Simulation summary

formula	symmetry	system	experiment	method	remark	result
Tl5F3Br2	C2/m, #12	sulfur-on-fluorine substitution (SF) (4-fold site), substituted fraction x = 1/9	-	DFT-PBEsol	doubtful	net spin moment of the cell 0.500 μB; largest spin moment on one atom 0.149 μB
Ti13La2Se12	C2/m, #12	dopants on mutually distant sites	-	SCAN	-	density of states within about 0.4 eV of the Fermi level 0.687 states/eV per atom
ScBaTe3	P-1, #2	yttrium-on-scandium substitution (YSc), substituted fraction x = 1/6	-	DFT-r2SCAN	doubtful: it includes the strain energy of another functional's geometry	substitution energy -0.68 eV
Al2Ga5N5P2	P1, #1	-	-	DFT-HSE06	-	calculated widest gap near the Fermi level 0.955 eV; calculated gap between filled and empty levels 0.955 eV
TaMo2TiSe8	Pmm2, #25	bismuth-on-molybdenum substitution (BiMo) (site 2 of 2), substituted fraction x = 1/8	-	optB88-vdW	doubtful: it includes the strain energy of another functional's geometry	substitution energy 2.74 eV
NbS2	R3m	-	NbS2 (phase not stated): formation enthalpy = -356 kJ/mol, or -1.23 eV/atom (298.15 K)	HSE06+D3(BJ)	doubtful: it includes the strain energy of another functional's geometry	formation energy -1.22 eV/atom
Ge8S3Se4Te	Cm, #8	bromine-on-selenium substitution (BrSe) (site 2 of 4), substituted fraction x = 1/12	-	DFT-PBEsol	-	lattice constant a 6.791 Å; lattice constant b 3.876 Å; lattice constant c 26.26 Å; mean distance from the doped site to its 6 nearest neighbours 2.975 Å; change in volume per atom 0.705 %
Mg2Pb3Se3S2	Imm2	-	-	TASK	-	hole mass (harmonic mean over directions) 0.333 m_e